Calculated properties

With r2SCAN, we obtain for Ca₅Ni₂Sb (#140) an absorption cross section per unit volume of a small sphere in water from 400 to 700 nm of 21 μm²/μm³ and an absorption cross section per unit volume of a small sphere in water from 700 to 1350 nm of 9.6 μm²/μm³. Calculations on Ba2PtAg (P21/m) with r2SCAN yield an absorption cross section per unit volume of a small sphere in water from 400 to 700 nm of 21 μm²/μm³ and an absorption cross section per unit volume of a small sphere in water from 700 to 1350 nm of 9.1 μm²/μm³. Calculations on SrRhZn2 (Cmcm) with r2SCAN yield an absorption cross section per unit volume of a small sphere in water from 400 to 700 nm of 21 μm²/μm³ and an absorption cross section per unit volume of a small sphere in water from 700 to 1350 nm of 6.1 μm²/μm³. Calculations on CaPd₂AsP (#107) with r2SCAN yield an absorption cross section per unit volume of a small sphere in water from 400 to 700 nm of 18 μm²/μm³ and an absorption cross section per unit volume of a small sphere in water from 700 to 1350 nm of 10 μm²/μm³. With r2SCAN, we obtain for BaSr2Au2 (P4/mbm) an absorption cross section per unit volume of a small sphere in water from 400 to 700 nm of 41 μm²/μm³ and an absorption cross section per unit volume of a small sphere in water from 700 to 1350 nm of 6.6 μm²/μm³. With r2SCAN, we obtain for Sc₄CuZnAl₂ (#166) an absorption cross section per unit volume of a small sphere in water from 400 to 700 nm of 17 μm²/μm³ and an absorption cross section per unit volume of a small sphere in water from 700 to 1350 nm of 4.6 μm²/μm³. Calculations on YTiFe₄ (#216) with r2SCAN yield an absorption cross section per unit volume of a small sphere in water from 400 to 700 nm of 14 μm²/μm³ and an absorption cross section per unit volume of a small sphere in water from 700 to 1350 nm of 3.5 μm²/μm³. With r2SCAN, we obtain for Y3Ni2In3 (P-62m) an absorption cross section per unit volume of a small sphere in water from 400 to 700 nm of 19 μm²/μm³ and an absorption cross section per unit volume of a small sphere in water from 700 to 1350 nm of 5.3 μm²/μm³. Calculations on CaRhIrSn2 (P4/nmm) with r2SCAN yield an absorption cross section per unit volume of a small sphere in water from 400 to 700 nm of 25 μm²/μm³ and an absorption cross section per unit volume of a small sphere in water from 700 to 1350 nm of 5.0 μm²/μm³. With r2SCAN, we obtain for SrZn4 (Cmcm) an absorption cross section per unit volume of a small sphere in water from 400 to 700 nm of 22 μm²/μm³ and an absorption cross section per unit volume of a small sphere in water from 700 to 1350 nm of 3.8 μm²/μm³. Calculations on SrAu2Zn5 (Immm) with r2SCAN yield an absorption cross section per unit volume of a small sphere in water from 400 to 700 nm of 15 μm²/μm³ and an absorption cross section per unit volume of a small sphere in water from 700 to 1350 nm of 3.4 μm²/μm³. Calculations on Zr4AlSn (I422) with r2SCAN yield an absorption cross section per unit volume of a small sphere in water from 400 to 700 nm of 17 μm²/μm³ and an absorption cross section per unit volume of a small sphere in water from 700 to 1350 nm of 5.9 μm²/μm³. Calculations on Mg₆In₅Sb (#10) with r2SCAN yield an absorption cross section per unit volume of a small sphere in water from 400 to 700 nm of 7.7 μm²/μm³ and an absorption cross section per unit volume of a small sphere in water from 700 to 1350 nm of 2.5 μm²/μm³. With r2SCAN, we obtain for Ta₃Nb₄In (#123) an absorption cross section per unit volume of a small sphere in water from 400 to 700 nm of 14 μm²/μm³ and an absorption cross section per unit volume of a small sphere in water from 700 to 1350 nm of 3.9 μm²/μm³. With r2SCAN, we obtain for ScAg₂Zn₁₀ (#69) an absorption cross section per unit volume of a small sphere in water from 400 to 700 nm of 12 μm²/μm³ and an absorption cross section per unit volume of a small sphere in water from 700 to 1350 nm of 3.7 μm²/μm³. Calculations on Y₂Pd₅Ga₄ (#69) with r2SCAN yield an absorption cross section per unit volume of a small sphere in water from 400 to 700 nm of 22 μm²/μm³ and an absorption cross section per unit volume of a small sphere in water from 700 to 1350 nm of 6.0 μm²/μm³. Calculations on Sr₂Pt₃AuAl₄ (#115) with r2SCAN yield an absorption cross section per unit volume of a small sphere in water from 400 to 700 nm of 31 μm²/μm³ and an absorption cross section per unit volume of a small sphere in water from 700 to 1350 nm of 4.0 μm²/μm³. Calculations on NbPd2Ge3 (Pmc21) with r2SCAN yield an absorption cross section per unit volume of a small sphere in water from 400 to 700 nm of 12 μm²/μm³ and an absorption cross section per unit volume of a small sphere in water from 700 to 1350 nm of 5.0 μm²/μm³. With r2SCAN, we obtain for Ru₂RhPt (#99) an absorption cross section per unit volume of a small sphere in water from 400 to 700 nm of 6.6 μm²/μm³ and an absorption cross section per unit volume of a small sphere in water from 700 to 1350 nm of 1.5 μm²/μm³. With r2SCAN, we obtain for La₂NiRu₂ (#71) an absorption cross section per unit volume of a small sphere in water from 400 to 700 nm of 10 μm²/μm³ and an absorption cross section per unit volume of a small sphere in water from 700 to 1350 nm of 4.2 μm²/μm³. Calculations on Nb₂S (#129) with r2SCAN+rVV10 yield an absorption cross section per unit volume of a small sphere in water from 400 to 700 nm of 14 μm²/μm³ and an absorption cross section per unit volume of a small sphere in water from 700 to 1350 nm of 4.3 μm²/μm³. With r2SCAN, we obtain for ScHfZnGa (#99) an absorption cross section per unit volume of a small sphere in water from 400 to 700 nm of 14 μm²/μm³ and an absorption cross section per unit volume of a small sphere in water from 700 to 1350 nm of 3.1 μm²/μm³. With r2SCAN, we obtain for Ti5Rh6Zn (Immm) an absorption cross section per unit volume of a small sphere in water from 400 to 700 nm of 9.3 μm²/μm³ and an absorption cross section per unit volume of a small sphere in water from 700 to 1350 nm of 5.6 μm²/μm³. Calculations on ZrTiC (#12) with r2SCAN yield an absorption cross section per unit volume of a small sphere in water from 400 to 700 nm of 18 μm²/μm³ and an absorption cross section per unit volume of a small sphere in water from 700 to 1350 nm of 6.6 μm²/μm³. Calculations on Hf₂ZnGe₄ (#63) with r2SCAN yield an absorption cross section per unit volume of a small sphere in water from 400 to 700 nm of 10 μm²/μm³ and an absorption cross section per unit volume of a small sphere in water from 700 to 1350 nm of 3.8 μm²/μm³. Calculations on Ba2GaBi3 (Pmm2) with r2SCAN+rVV10 yield an absorption cross section per unit volume of a small sphere in water from 400 to 700 nm of 13 μm²/μm³ and an absorption cross section per unit volume of a small sphere in water from 700 to 1350 nm of 8.0 μm²/μm³. With r2SCAN, we obtain for NbMnFeGa (F-43m) an absorption cross section per unit volume of a small sphere in water from 400 to 700 nm of 10 μm²/μm³ and an absorption cross section per unit volume of a small sphere in water from 700 to 1350 nm of 5.2 μm²/μm³. Calculations on TiSnSb (Fddd) with r2SCAN yield an absorption cross section per unit volume of a small sphere in water from 400 to 700 nm of 10 μm²/μm³ and an absorption cross section per unit volume of a small sphere in water from 700 to 1350 nm of 4.4 μm²/μm³. Calculations on Pd₁₂GaSn₃ (#123) with r2SCAN yield an absorption cross section per unit volume of a small sphere in water from 400 to 700 nm of 13 μm²/μm³ and an absorption cross section per unit volume of a small sphere in water from 700 to 1350 nm of 2.6 μm²/μm³. Calculations on HfZrGa (Fmmm) with r2SCAN yield an absorption cross section per unit volume of a small sphere in water from 400 to 700 nm of 17 μm²/μm³ and an absorption cross section per unit volume of a small sphere in water from 700 to 1350 nm of 7.0 μm²/μm³. Calculations on ScPtGaGe (#12) with r2SCAN yield an absorption cross section per unit volume of a small sphere in water from 400 to 700 nm of 12 μm²/μm³ and an absorption cross section per unit volume of a small sphere in water from 700 to 1350 nm of 4.3 μm²/μm³. Calculations on Hf6Pd7Al16 (Fm-3m) with r2SCAN yield an absorption cross section per unit volume of a small sphere in water from 400 to 700 nm of 12 μm²/μm³ and an absorption cross section per unit volume of a small sphere in water from 700 to 1350 nm of 4.9 μm²/μm³.